Calculated properties

According to MS2, the W-Mo compound W₅Mo₇ (P2/m, No. 10) (+1% biaxial strain in the (001) plane) (remark: doubtful) has a D(E) averaged from about 0.4 eV below to about 0.4 eV above EF of 0.530 states/eV per atom. At the DFT-LDA level, LiSeAsS (Cm) (remark: without LO-TO splitting) shows a highest phonon wavenumber at q = 0 (without LO–TO splitting) of 395 1/cm. According to HSE06 hybrid DFT, the Ti-Ta-Re compound TiTa₄Re₅ (P4/mmm, No. 123) has an atomic volume of 15.9 Å^3/atom. According to DFT (PBEsol), Ba2TaO4 (I4/mmm) (remark: without LO-TO splitting) has a highest phonon wavenumber at q = 0 (without LO–TO splitting) of 551 1/cm. At the r2SCAN+rVV10 level, the Y-Pt-Sn compound YPt₂Sn (P6₃/mmc, No. 194) (remark: doubtful: it includes the strain energy of another functional's geometry) shows a formation enthalpy of -1.12 eV/atom. According to SevenNet-l3i5 (machine-learned potential), Zn₃BN₃ (P4/mmm, No. 123) (remark: without LO-TO splitting) has a highest phonon wavenumber at q = 0 (without LO–TO splitting) of 1612 1/cm. According to sX-LDA, a 2D form of Sn₂SeTe has a theoretical lowest direct bandgap of 0.767 eV. According to DFT (PBEsol), barium titanium tantalum oxide (Ba₂TiTaO₆) (Fm-3m, No. 225) has a Debye temperature from elastic wave velocities of 527.4 K. At the DFT (PBEsol) level, BaYFe4O7 (I-4) shows a net magnetization of 1.31 Bohr magnetons per atom. At the SevenNet-0 (machine-learned potential) level, CaYSeS (R3m) shows a lowest optical-branch frequency at the BZ center (negative for an imaginary mode) of 124.6 1/cm. At the r2SCAN+D3(BJ) level, TiPt3S3Se5 (P3m1) shows a formation enthalpy of -0.67 eV/atom. According to SevenNet-l3i5 (machine-learned potential), MgSc3S (Cmcm) has a lowest optical-branch frequency at the BZ center (negative for an imaginary mode) of 67.56 1/cm. According to bond-order (force field), cadmium zinc telluride (Cd₂Zn₅Te₇) (R3m, No. 160) (+1% biaxial strain in the (0001) plane) has an energy relative to the unstrained structure of 1.334 meV atom⁻¹ and a mean in-plane stress σ∥ (positive = tensile) of 0.722 GPa. According to r2SCAN meta-GGA, cadmium tin sulfide (CdSnS) (P3m1, No. 156) (+1.2% biaxial strain in the (0001) plane) has an atomic volume of 24.2 Å^3/atom. At the MACE-MPA-0 (machine-learned potential) level, Sc₄AsS₄ (C2/m, No. 12) (+3% uniaxial strain along [100]) shows an energy relative to the unstrained structure of 5.273 meV atom⁻¹ and an axial stress under uniaxial loading (tensile positive) of 2.705 GPa. At the r2SCAN+rVV10 level, PtTi₂Se₂Te₄ (P-6m2, No. 187) shows an atomic volume of 26.7 Å^3/atom.